Task: estimate the PBE+D3(BJ) result for Mo4S3Se2Te3 (Pm) (+1% biaxial strain parallel to (001)).
Answer: first-shell S bond distance (max.) 2.431 Å and out-of-plane strain ε⊥ for the (001) orientation -0.478 %

Q: What does GGA-PBE give for Ta3S2 (Aem2) (+3% biaxial strain parallel to (100))?
A: The first-shell S bond distance (max.) is 2.544 Å and the out-of-plane strain ε⊥ for the (100) orientation is -1.341 %.

Task: estimate the GGA-PBEsol result for ordered PbS0.5Te0.5 (C2/m) (uniaxial [001] strain of -3%).
Answer: first-shell S bond distance (max.) 3.095 Å and mean transverse normal strain 1.001 %

Q: What does r²SCAN give for ordered InTe0.5S0.5 (Fmmm) (uniaxial [001] strain of -1.6%)?
A: The first-shell S bond distance (max.) is 2.503 Å and the mean transverse normal strain is 0.409 %.

Task: estimate the GGA-PBEsol result for CdZnNb2S7 (C2) (-0.75% biaxial strain parallel to (001)).
Answer: first-shell S bond distance (max.) 2.588 Å and out-of-plane strain ε⊥ for the (001) orientation 0.831 %

Task: estimate the GGA-PBE result for Zn8S2Se3Te3 (Pm) (-1.5% biaxial strain parallel to (001)).
Answer: first-shell S bond distance (max.) 2.418 Å and out-of-plane strain ε⊥ for the (001) orientation 0.857 %

Q: What does GGA-PBE give for AgCuS2 (P2_1/c)?
A: The first-shell S bond distance (max.) is 2.535 Å.

Q: What does r²SCAN give for ordered Hg0.5Zn0.5S (Cm) (+1.5% biaxial strain parallel to (010))?
A: The first-shell S bond distance (max.) is 2.576 Å and the out-of-plane strain ε⊥ for the (010) orientation is -1.468 %.

Task: estimate the GGA-PBEsol result for Pb2MnS3 (C2/m) (+1.6% biaxial strain parallel to (100)).
Answer: first-shell S bond distance (max.) 2.969 Å and out-of-plane strain ε⊥ for the (100) orientation -1.839 %

Q: What does GGA-PBE give for Cd6SSe2Te3 (Cm) (-0.75% biaxial strain in the (001) plane)?
A: The first-shell S bond distance (max.) is 2.646 Å and the out-of-plane strain ε⊥ for the (001) orientation is 0.856 %.

Task: estimate the r²SCAN result for anhydrite (CaSO4).
Answer: first-shell S bond distance (max.) 1.475 Å

Task: estimate the GGA-PBE result for Pb4SSeTe2 (Pmm2) (-0.8% biaxial strain parallel to (001)).
Answer: first-shell S bond distance (max.) 3.175 Å and out-of-plane strain ε⊥ for the (001) orientation 0.600 %

Q: What does rVV10 give for PdSeS (P2_1/c) (uniaxial [001] strain of -0.5%)?
A: The first-shell S bond distance (max.) is 2.419 Å and the mean transverse normal strain is 0.098 %.

Task: estimate the GGA-PBEsol result for CuTaS3 (Pnma) (+2.4% biaxial strain parallel to (001)).
Answer: first-shell S bond distance (max.) 2.673 Å and out-of-plane strain ε⊥ for the (001) orientation -1.716 %

Task: estimate the PBE+D3(BJ) result for WMoS2Se2 (Pm) (+1% biaxial strain in the (001) plane).
Answer: first-shell S bond distance (max.) 2.415 Å and out-of-plane strain ε⊥ for the (001) orientation -0.358 %

Q: What does GGA-PBEsol give for BaVO2S (Pmm2)?
A: The first-shell S bond distance (max.) is 2.342 Å.